{"compound": "Mo₂MnSi", "space_group": "Fm3̄m", "method": "MACE-MPA-0 (machine-learned potential)", "remark": "not the ground state", "polycrystalline longitudinal sound velocity [km/s]": 5.663, "shear sound speed (polycrystalline) [km/s]": 2.262, "Debye temperature from elastic wave velocities [K]": 321.2}
{"compound": "HfSnS₂Se₂", "space_group": "P3m1", "system": "at 4 GPa", "method": "optB88-vdW", "calculated band gap Eg [eV]": 0.5}